hybrid DFT (HSE06) predicts that Cr on In's site in bixbyite In2O3 (space group Ia-3) (charge +1, spin 1, on the In site with 6 O at a mean 2.19 Å, about C2 symmetry, nucleus: In with 6 O at 2.11 to 2.26 Å, 3.83 Å from the atom with the most spin, mean of 2 alike) has a ¹¹⁵In nuclear quadrupole coupling constant of -155 MHz, an asymmetry parameter of the electric-field-gradient (EFG) tensor of 0.27, an integrated spin magnetization in the atom's Voronoi volume of 0.000 electrons, a PAW-sphere s spin population of the atom of 0.001 electrons and an atomic d spin population ρd (PAW sphere) of -0.001 electrons.